Calculated properties

Within r²SCAN, with a core hole, KPd2Se3 (P-3m1) (element: Pd) is found to have a mean E_B(Pd 3d5/2) with the core hole included of 336.32 eV and a range of Pd 3d5/2 core-level binding energies across sites of 0.94 eV.

Within r²SCAN, with a core hole, Pd5K2Se6 (P-3m1, no. 164) (element: Pd) is found to have a mean E_B(Pd 3d5/2) with the core hole included of 336.17 eV and a range of Pd 3d5/2 core-level binding energies across sites of 2.11 eV.